We ran r²SCAN+U on Li3Ni4Al3O10 (space group P2/m, monoclinic) and found that its E_form is -2.31 eV atom⁻¹. We ran DFT-r2SCAN on BaAg2(CN)4 (space group I4/mmm, tetragonal) and found that its E_form is -0.03 eV atom⁻¹. We ran r²SCAN+rVV10 on RaBaSiS4 (space group Pnma, orthorhombic) and found that its E_form is -1.86 eV atom⁻¹. We ran rev-vdW-DF2 on Zr2BeP2 (space group P6_3/mmc, hexagonal) and found that its E_form is -1.10 eV atom⁻¹. When Na2Ni3O5 (space group C2/m) is calculated with r²SCAN+U, the E_form is -1.29 eV atom⁻¹. We ran DFT-r2SCAN on YPt2In (space group R-3m, rhombohedral) (nonmagnetic calculation) and found that its E_form is -1.00 eV atom⁻¹. When Ti2HgH2 (space group I4/mmm, tetragonal) is calculated with rev-vdW-DF2, the E_form is -0.33 eV atom⁻¹. We ran r²SCAN0 on GaPSO7 (space group R3, rhombohedral) and found that its E_form is -1.92 eV atom⁻¹. We ran DFT-PBE on Ni2Zr3Ta2O13 (space group Cm, monoclinic) and found that its E_form is -2.60 eV atom⁻¹. When CsPaS3 (space group Pm-3m) is calculated with r²SCAN+rVV10, the E_form is -1.85 eV atom⁻¹. When Sc2Rh9Zn9 (space group C2/m, monoclinic) is calculated with DFT-r2SCAN, the E_form is -0.59 eV atom⁻¹. When tantalum oxynitride (space group Pmn2_1, orthorhombic) is calculated with DFT-r2SCAN, the E_form is -2.04 eV atom⁻¹.